{"compound": "PbAl₂SnO₆", "space_group": "P4/mmm, tetragonal", "system": "pressure: 1.5 GPa", "method": "CHGNet 0.3.0 (machine-learned potential)", "average volume per atom [A^3/atom]": 10.6}